Simulation summary

Formula & Space group & Theory & Result \\
\hline
barium gold telluride BaAu$_{2}$Te$_{2}$ & Pnma, No. 62 & HSE06 & computed direct gap E$_{g}$^dir 0.88 eV \\
CaC2 & Cmcm & r2SCAN & net spin moment 0.00 Bohr magnetons per atom \\
thallium aluminum sulfide TlAlS$_{2}$ & I4/mcm, No. 140 & r²SCAN+rVV10 & computed energy gap 0.99 eV \\
Mn$_{3}$Ir$_{4}$ intermetallic & Immm, No. 71 & r2SCAN & atomic volume 13.7 Å^3/atom \\
niobium palladium hydride Nb$_{3}$PdH$_{3}$ & P4/mmm, No. 123 & r2SCAN & calculated density 8.64 g/cm3; energy of cohesion 4.60 eV/atom; electronic DOS g(E$_{F}$) 0.36 per eV per atom \\
copper manganese chromium oxide CuMnCrO$_{4}$ & Imma, No. 74 & r2SCAN & highest magnetic moment on any atom 2.69 Bohr magnetons; volume magnetization μ$_{0M}$ 0.00 T; lowest energy among non-FM spin configurations, referenced to FM -4 meV per magnetic atom \\
vanadium cobalt boride VCo$_{2}$B$_{4}$ & Immm, No. 71 & r2SCAN & calculated density 6.55 g/cm3; energy of cohesion 6.07 eV/atom; electronic DOS g(E$_{F}$) 0.30 per eV per atom \\
AgB$_{2}$LiO$_{4}$ & P$\bar{1}$, No. 2 & r²SCAN+rVV10 & computed energy gap 1.89 eV \\